{"formula": "bare Si(100) slab with p(2×2) dimer buckling", "case": "surface Si atom (bonded to 3 Si, and to Cl of the adsorbate; 0.3 Å below the adsorbate-free surface's top heavy atom; one of 2 alike) beside reacted MoOCl4 (split into Cl2MoO (on Si) and 2 × Cl (on Si)), surface coverage 0.85 nm⁻²", "xc": "r²SCAN+rVV10", "remark": "other products may be lower", "shortest bond length Si-Si [Å]": 2.35, "longest bond length Si-Si [Å]": 2.42, "bond length Si-Cl (to the adsorbate) [Å]": 2.07}